At the HISS + transition-state theory with r2SCAN prefactors level, an O vacancy in amorphous In-Ga-Zn oxide (In:Ga:Zn = 1:4:1) (174-atom sample no. 3) (remark: a learned potential made the glass; not checked against measurements) shows a log10 of the defect's diffusivity in cm²/s (charge +2, at 100 °C) of -22.1, a log10 of the defect's diffusivity in cm²/s (charge +2, at 200 °C) of -17.7, a log10 of the defect's diffusivity in cm²/s (charge +2, at 300 °C) of -14.9 and a log10 of the defect's diffusivity in cm²/s (charge +2, at 400 °C) of -12.9.

At the ωB97M-V//ωB97X-D3(BJ) level, the gas-phase dissociation Nb(NtBu)F⁺ → Nb(NtBu)⁺ + F (remark: not checked against measurements) shows a dissociation energy at 0 K of 5.50 eV.

At the r²SCAN level, N on O's site next to Si on Hf's site in monoclinic HfO2 [P21/c] (in its lowest form at each charge) (remark: its two charges lie on unlike sites or axes; not checked against measurements) shows a transition level above valence band (+2/-1) of 1.37 eV, a pressure coefficient of the transition level's height above the valence band (+2/-1) of 5 meV/GPa and a pressure coefficient of the transition level's depth below the conduction band (+2/-1) of 0 meV/GPa.

According to rev-vdW-DF2, Mo(C6H6)(CO)2 adsorbed on Mo(110) (remark: this method missed its lab check) has a formation energy (against Mo(s), CH4(g), H2O(g) and H2(g)) of 5.95 eV.

At the scalar-relativistic r2SCAN level, a two-atom system of uncharged H and Zr in free space (lowest electronic state found, positive if the Zr end is positive) shows a dipole moment (0.05 Å apart) of 0.21 D, a dipole moment (0.07 Å apart) of 0.09 D, a dipole moment (0.1 Å apart) of -0.09 D, a dipole moment (0.125 Å apart) of -0.18 D, a dipole moment (0.15 Å apart) of -0.21 D and a dipole moment (0.2 Å apart) of -0.19 D.

At the ωB97M-V//ωB97X-D3(BJ) level, the dissociation of TaCl2Br2⁻ into TaCl2Br and Br⁻ in the gas phase (remark: not checked against measurements; a ground state's spin is unsure) shows a dissociation energy at 0 K of 2.55 eV.

At the transition-state theory on HSE06-D3(BJ)//r2SCAN+rVV10 level, the reaction Ru(chd)(CO)2* + H2 → Ru(chd)(CO)2(H2) (which leaves the surface) on amorphous SiO2 with 4.1 OH per nm², carrying the product of Ru(chd)(CO)3 → Ru(chd)(CO)2* + CO (1.45 nm² cell, gas at 10 Pa) (remark: not checked against measurements; one patch of a glass that a learned potential made; the precursor's own reaction is doubtful; the slab has a lower form) shows a Arrhenius activation energy of desorption of the gaseous product (250 °C) of 0.68 eV and a log10 of the rate constant of desorption of the gaseous product in s⁻¹ (250 °C) of 11.3.

At the ωB97M-V//ωB97X-D3(BJ) level, gaseous TaI2 (name: tantalum diiodide) (remark: the doublet is spin-contaminated, so the true gap may differ much; a ground state's spin is unsure) shows an electronic energy of the doublet relative to the quartet of 0.05 eV.